TiZr2SiO8 in No. 6; HSE06 hybrid DFT; density: 4.454 g/cm³; mean distance to the nearest neighbour: 1.910 Å; lattice constant a: 4.816 Å; lattice constant b: 3.069 Å; lattice constant c: 9.749 Å; β of the conventional cell: 90.23 °